HF-induced splitting of Ti(OH)F₂-OTi(OH)₃ (TiO₂ model cluster) at its Ti–O bond with H₃O⁺ as co-reactant under aqueous conditions, 1 M pre-complexed etchant, +3 explicit H2O, new metal-ligand bond forms first by r2SCAN-D4/SMD//B3LYP-D4 (remark: this method missed its lab check; includes the metal's uptake of water; the metal may hold too few waters; forms with a further bridge, which can be much lower, were left out) -> G_rel of the product complex (25 °C, reference: infinitely separated reactants) -53.7 kJ mol⁻¹
an O vacancy near the interface of amorphous SiO2 on β-Ga2O3(-201), 0.9 Å into the β-Ga2O3 from interface 2, at a site bonded to 3 Ga by TASK (remark: one site in one model; a metastable level in HSE06; the same calculation in HSE06 missed its lab check) -> thermodynamic transition level ε(+1/0) relative to the β-Ga₂O₃ VBM 1.26 eV
substitutional N on an O site near the amorphous Al₂O₃/amorphous In₃GaZn₂O₈ interface, 2.4 Å into the amorphous In3GaZn2O8 from interface 1, at a site bonded to 2 Ga + 1 Zn, Fermi level at the VBM of amorphous In3GaZn2O8, against N2 molecules and O2 molecules by HISS (remark: one site in one model; includes a wider rearrangement of the stack; not checked against measurements) -> formation energy (q = +4) -4.32 eV, formation energy (q = +2) 0.24 eV
isolated chromium atom adsorbed on pristine monoclinic ZrO₂(1̄11) by HSE06+D3(BJ)//r2SCAN+rVV10 (remark: the same calculation in r2SCAN+rVV10 missed its lab check on metal adatoms) -> ΔE_ads from the free atom (negative = exothermic) -1.299 eV
am-HfO₂ with a surface OH concentration of 6.7 per nm², surface Hf atom (bonded to 6 O, and to Cl of the adsorbate; 3.1 Å below the adsorbate-free surface's top heavy atom) beside intact adsorbed SnCl4, θ = 0.84 nm⁻² by r2SCAN ΔSCF on r2SCAN+rVV10 geometries (remark: its lab check passed, but had no case like this; one small patch, and a learned potential made the glass; its calibration, in a metal, may not carry over; less sure for a transition metal in a compound) -> E_B(Hf 4f7/2) (adsorbate-free surface E_vac = 0, calibrated to one experimental line) 21.10 eV
H_i near the HfO₂/InAs(001) interface with In termination, 0.8 Å into the amorphous HfO2 from interface 1, the upper cation-terminated (001) face of InAs against HfO2, bonded to 1 O at charge +1, bonded to 1 Hf + 1 In at charge -1, Fermi level at the VBM of InAs, against H2 molecules by r2SCAN (remark: one site in one model; not checked against measurements) -> formation energy (q = +1) -0.78 eV, formation energy (q = -1) 1.29 eV
HCOOH* on Rh(111) at an EtCp precoverage of 1.9 nm⁻², slab cell with a surface area of 1.57 nm² by optB88-vdW//rev-vdW-DF2 (remark: the same calculation in rev-vdW-DF2 missed its lab check on clean surfaces) -> adsorption energy, with more negative values meaning stronger binding -0.71 eV
amorphous In-Ga-Zn-O (In:Ga:Zn = 1:3:2), O atom (bonded to 2 In, 1 Ga and 1 Zn at 1.93 to 2.20 Å), quenched structure 8, no defects by r2SCAN (remark: such values missed their lab check; a learned potential made the glass) -> oxygen-17 quadrupolar coupling C_Q 2.62 MHz, η_Q 0.63
a single Ti adatom on Cu(110) under 1.5% of biaxial tension by r2SCAN+rVV10 -> closest Cu separation at the diffusion saddle point (lowest-barrier hop) 2.41 Å, elevation above the unadsorbed surface's outermost atom at the activated state of the easiest hop 1.20 Å, Bader charge at the transition state for the most favourable hop 1.05 e, magnitude of the adatom's Hirshfeld magnetic moment (spin only) at the easiest hop's transition state 1.66 Bohr magnetons
N₂O on Cp-precovered Ir(111) (1.9 Cp/nm²), slab cell with a surface area of 1.61 nm² by rev-vdW-DF2 (remark: this method missed its lab check on clean surfaces; the layer rearranges into a lower form than its reference) -> adsorption energy, with more negative values meaning stronger binding -0.84 eV
O-site vacancy in amorphous quaternary In–Si–Zn–O, In:Si:Zn = 3:1:2, avg. over sites by HSE06 (relaxed in HSE06) (remark: a learned potential made the glass; not checked against measurements; the RPA puts such levels lower in energy; leaves out sites that trap nothing, so probably too deep for the whole film; some of its traps are shallow in r2SCAN, and may ionise in a larger cell) -> E_c − ε(2+/0) -0.19 eV, CTL (+2/0) depth from the CBM, including any downhill hop at each charge -0.22 eV, (+2/0) level depth below E_C, both charge states fixed at one site 0.04 eV
S-doped BAs (F-43m, 3.12% of As sites substituted, 1.1×10²¹ cm⁻³), without spin-orbit coupling, periodic arrangement of neutral dopant atoms, undoped bulk r2SCAN cell dimensions by HSE06 on r2SCAN geometries (remark: not checked against measurements) -> VBM shift upon doping, with host-core alignment -0.080 eV, band-unfolding weight of the VBM state 99 %, S character at the top of the valence band 1.1 %, E_C(doped) − E_C(undoped) with the host cores aligned -0.110 eV, conduction-band-edge spectral weight after doping 96 %, proportion of the CBM wavefunction residing on S 4.9 %
β-Ga2O3 in C2/m, C on O's site, charge -1, spin 1/2, on the O site with 3 Ga at a mean 1.87 Å, about Cs symmetry, nucleus: O with 3 Ga at 1.87 to 1.94 Å, 3.06 Å from the atom with the most spin, mean of 2 alike by r2SCAN on HSE06 geometries -> ¹⁷O C_Q 4.81 MHz, Voronoi spin population of the atom 0.013 electrons
the reaction SiF3N(CH3)2* → N(CH3)2* + SiF3* on Si/Ti-terminated C54-TiSi2(131) (axes a < b < c) by rev-vdW-DF2 (remark: DFT didn't follow the whole path) -> stretched N-Si bond length in the TS geometry (bond breaking) 1.85 Å, TS imaginary mode frequency with a frozen slab (absolute value) 61 1/cm, net Bader charge on the adsorbate in the activated complex -0.38 e, ZPE difference between transition state and initial state -0.04 eV
amorphous phase of HfAl₂O₅, reaction Hf-O + NH3 → Hf-NH2 + H-O of one molecule with one Hf-O bond, at one 3.89 Å bond picked for a low transition state, with the attacked Hf bonded to 6 O, and the leaving O to 1 Al and 2 Hf at angles of 64°, 67° and 134° to the bond, at the transition state by r2SCAN+rVV10 (remark: a learned potential made the glass; other bonds change too; the attacked bond doesn't fully break; a higher saddle may lie on the way) -> ν_imag (rest of the glass frozen) 650 1/cm, distance of the departing oxygen atom from the attacked hafnium atom 3.83 Å, interatomic distance from the attacked Hf center to the N of the reacting molecule 2.37 Å, internuclear distance r from the transferred H to the N of the attacking molecule 1.28 Å, distance d(O–H) between the leaving and transferred atoms 1.21 Å
post-reactive complex in the gas-phase reaction of Hf(CH₃O)₄ with HCOOH to give Hf(CH₃O)₃(HCOO) and CH₃OH, singlet spin state by ωB97M-V//ωB97X-D3(BJ) (remark: not checked against measurements) -> H_rel (298 K, separated reactants as zero) -107.8 kJ mol⁻¹
hexagonal germanium dioxide, bromine diffusing interstitially, path: the lowest for long-range travel along one line, charge -1 by PBEsol (remark: a rival form or path lies close; not checked against measurements) -> lowest eigenvalue of the saddle-point elastic dipole tensor relative to the orientation-averaged ground state (positive for lattice expansion) -1.1 eV, ΔP_2 (ΔP_1 ≤ ΔP_2 ≤ ΔP_3), principal values of the saddle-point elastic dipole minus the orientation-averaged ground-state dipole, positive = expansive 1.2 eV, highest principal value of the activation elastic dipole tensor (saddle point minus orientation-averaged ground state, positive for expansion) 5.1 eV
hexagonal lanthanum oxide in P3̄m1, No. 164, yttrium on the lanthanum site next to hafnium on the lanthanum site, charge 0, spin 1/2, about C1 symmetry, nucleus: Hf with 6 O at 2.10 to 2.16 Å, part of the defect, 3.78 Å from the atom with the most spin by r2SCAN on HSE06 geometries (remark: the isotropic part lacks core polarization) -> A_iso(¹⁷⁷Hf) 13.6 MHz, ¹⁷⁷Hf dipolar HFC A_dip (A∥ = A_iso + 2A_dip) 0.28 MHz
amorphous oxide of Ga and Zn in the atomic ratio 1:2, 21 O atoms (those within 4 Å of the defect) at an O vacancy with one H 4.0 Å away (charge -1; as H on metal; the missing O was bonded to 1 Ga and 2 Zn; the metals nearest to the vacant site are Zn at 1.4 Å, Zn at 1.7 Å, Ga at 2.1 Å, Ga at 3.1 Å and Zn at 3.2 Å) by r2SCAN (remark: not checked against measurements; a learned potential made the glass; metals trap two of the electrons, and in HSE06 such forms are almost never as stable as charge +1; without the cell's charged background, about 0.2 eV higher per unit of positive charge) -> mean O 1s ΔBE (initial state, same atoms, defective minus defect-free) 0.04 eV
amorphous In-Ga-Zn-O (In:Ga:Zn = 10:1:1), Zn atom (bonded to 5 O; to 4 O without the defect; 2.49 Å from the defect) at interstitial H (charge +1; as a hydroxyl; nearest metals Zn at 2.5 Å, In at 2.7 Å, In at 2.8 Å, In at 2.8 Å and In at 3.4 Å) by LAK on r2SCAN geometries (remark: such values missed their lab check; a learned potential made the glass) -> ⁶⁷Zn quadrupolar coupling constant C_Q -16.0 MHz
aqueous Si-N scission with H₃PO₄ as the etching species (SiF₃-N(CH₃)SiH₃ cluster for SiCN), 3 additional explicit H₂O, etchant at 1 mol L⁻¹, associative reaction path by LC-ωPBE-D3(BJ)/SMD//B3LYP-D4 (remark: this method missed its lab check; no saddle was found, so a constrained structure stands in for it) -> Gibbs free energy of TS4 (Si–N cleavage and H transfer) relative to the separated reactants at 25 °C 8.2 kJ mol⁻¹
Hf₀.₅Zr₀.₅O₂, tetragonal, S.G. P42/nmc, 12.5% of cation sites occupied by Ti, on a (001) polar-phase template at -2% epitaxial strain, in its own energetically favored orientation, one Hf₁₄Zr₁₄Ti₄O₆₄ quasirandom configuration by r2SCAN (remark: not checked against measurements; the tetragonal cell is distorted, and is tetragonal only on average) -> calculated VBM–CBM gap (counting any defect levels) 3.70 eV
α-cristobalite SiO₂(101) with a surface NH₂ density of 4.9 nm⁻², etch step (*O)3Si(NH2) + HF(g) → (*O)3SiF + NH3(g) (HF replacing NH2, with a neighbouring group of the surface as the proton's relay), A_cell = 1.63 nm² by transition-state theory on rev-vdW-DF2//r2SCAN+rVV10 (remark: r2SCAN+rVV10 missed its lab check on barriers; the surface is metastable, as it has a lower form) -> decadic logarithm of the barrier-crossing frequency per vacant site in s⁻¹ from the gas at 1 Torr and 25 °C -7.5, decadic logarithm of the barrier-crossing frequency per vacant site in s⁻¹ from the gas at 1 Torr and 250 °C -3.8, decadic logarithm of the barrier-crossing frequency per vacant site in s⁻¹ from the gas at 1 Torr and 600 °C -1.9, log₁₀[k(25 °C)/s⁻¹] for reaction from the adsorbed complex -7.4, log₁₀[k(250 °C)/s⁻¹] for reaction from the adsorbed complex 0.7, log₁₀[k(600 °C)/s⁻¹] for reaction from the adsorbed complex 5.0
surface reaction Al(C₂H₅)₂Cl* → Al(C₂H₅)₂* + Cl* over η2-CuAl(001) (Al/Cu termination, b < c < a setting) by harmonic transition-state theory on rev-vdW-DF2 (remark: this method missed its lab check on barriers) -> log10 k_fwd (s⁻¹) at 200 °C 6.1, log10 k_fwd (s⁻¹) at 300 °C 7.3, log10 k_fwd (s⁻¹) at 400 °C 8.1, 300 °C reverse rate constant per site at unit coverages, log10(k/s⁻¹) 8.3, log10 of the probability of reaction per surface impingement from the gas at 300 °C 0.0
the gas-phase protolysis Ni(EtCp)2 + HCl → Ni(EtCp)Cl + EtCpH, EtCpH: 1-ethylcyclopentadiene by r2SCAN-D4 on a saddle from the learned potential OrbMol-v2 (remark: not checked against measurements; DFT didn't confirm this saddle) -> electronic energy of the transition state with respect to the separated reactants, triplet pathway 27.5 kJ mol⁻¹
the gas-phase protolysis Sc(OH)Cl2 + H2O → Sc(OH)2Cl + HCl by collision-limit rate theory on PW6B95-D3(BJ)//ωB97X-D3(BJ) (remark: the same calculation in ωB97M-V missed its lab check on rates; no saddle was found, and the real rate may be far lower; the pair may be trapped as a complex) -> log10 rate constant (upper bound, cm3 molecule-1 s-1, 100 °C, high-P limit) -14.5, log10 rate constant (upper bound, cm3 molecule-1 s-1, 200 °C, high-P limit) -13.3, log10 rate constant (upper bound, cm3 molecule-1 s-1, 300 °C, high-P limit) -12.5, log10 rate constant (upper bound, cm3 molecule-1 s-1, 400 °C, high-P limit) -11.9
In₂O₃ (amorphous), In atom (bonded to 5 O at 2.06 to 2.26 Å), quenched structure 6, no defects by HSE06 on r2SCAN geometries (remark: such values missed their lab check, which had only other elements; a learned potential made the glass) -> ¹¹⁵In NQCC (C_Q) 96 MHz
the reaction Zr(N(CH3)2)4(g) + 3/2 [AlI3]2(g) + 5/2 H2(g) → ZrAl3(s) + 4 CH3NCH2(g) + 9 HI(g) by optB88-vdW//rev-vdW-DF2 (remark: this method missed its lab check, putting depositions too far uphill) -> ΔE_el for the reaction 15.11 eV, reaction free energy at 200 °C with each gas at 1 bar 8.72 eV, reaction free energy at 300 °C with each gas at 1 bar 7.59 eV, reaction free energy at 400 °C with each gas at 1 bar 6.47 eV
4H-silicon carbide, fluorine interstitial defect next to aluminum on the silicon site, ground-state configuration in each charge state by DD-r2SCAN (remark: the pair may not be bound; not checked against measurements) -> P_min (q = -2, E_F at VBM), lowest principal value of the elastic dipole tensor P_ij (P > 0 for expansion) 14.7 eV, P_2 (principal elastic dipole components ordered P_1 ≤ P_2 ≤ P_3, positive = expansive), q = -2, E_F = E_VBM 15.6 eV, largest eigenvalue of the defect force-dipole tensor at charge -2, with the Fermi level at the valence band edge (positive when the defect expands the lattice) 25.2 eV
wurtzite gallium nitride, tin on the gallium site next to iron on the gallium site, charge +1, spin 5/2, about Cs symmetry, nucleus: Ga with 4 N at 1.94 to 1.95 Å, 3.17 Å from the atom with the most spin, mean of 2 alike by HSE06 (remark: the isotropic part lacks core polarization) -> ⁶⁹Ga principal hyperfine coupling constant (smallest in magnitude) 4.29 MHz, ⁶⁹Ga A-tensor eigenvalue of intermediate magnitude 5.08 MHz, ⁶⁹Ga A-tensor eigenvalue of largest magnitude 7.59 MHz
Mn substituting for Sc at the Σ3 (112)[1-10] symmetric tilt grain boundary in L12 Al3Sc, 0.61 solute atoms per nm² by PBEsol + Landauer transport (remark: the same calculation in r2SCAN missed its lab check on pure metals' clean boundaries; what a magnetic solute adds depends strongly on the functional; may not be converged) -> solute-induced increase in specific grain boundary resistance 0.1 fΩ m², RA product 1.84 fΩ m², average electron reflection coefficient 50.9 %, Landauer G/A 0.2769 ×10¹⁵ S/m²
shorted capacitor of polar (Pca21) Hf0.5Zr0.5O2 (001) on Ti-ended TiN(111) and under Pd(111), 8 cation planes thick, ordered alloy, rock-salt TiN and fcc Pd strained to fit the film, abrupt single-domain model, polarization counted from cubic fluorite, polarized toward the top interface, planes counted from the interface that the polarization points away from by r2SCAN+rVV10 (remark: not checked against measurements; the top electrode is strained by up to 5.4%) -> layer-averaged cation Bader charge (cation layer 7) 2.66 e, layer-averaged cation Bader charge (cation layer 8) 2.46 e